| Crystal | Space group | Method | Result |
|---|---|---|---|
| GaCrSnO6 | P42nm | r²SCAN+U | resistivity times mean free path along worst axis 993 ×10⁻¹⁶ Ω m²; spin polarisation of current 100 % |
| Pd2NiSi | Cmcm, no. 63 | r²SCAN | resistivity times mean free path along worst axis 14.9 ×10⁻¹⁶ Ω m² |
| Tb3Os | Pnma, no. 62 | r²SCAN | resistivity times mean free path along worst axis 34.8 ×10⁻¹⁶ Ω m² |
| Ca3ZnSc3S8 | R-3m, no. 166 | r²SCAN | resistivity times mean free path along worst axis 40.6 ×10⁻¹⁶ Ω m² |
| In15Bi | P-6m2, no. 187 | r²SCAN | resistivity times mean free path along worst axis 11.8 ×10⁻¹⁶ Ω m² |
| Mg2AgGa | P4/mmm, no. 123 | r²SCAN | resistivity times mean free path along worst axis 11.0 ×10⁻¹⁶ Ω m² |
| La2CuZnAl6 | P4mm, no. 99 | r²SCAN | resistivity times mean free path along worst axis 57.0 ×10⁻¹⁶ Ω m² |
| Ta2Nb4Mo | P-1 | r²SCAN | resistivity times mean free path along worst axis 6.57 ×10⁻¹⁶ Ω m² |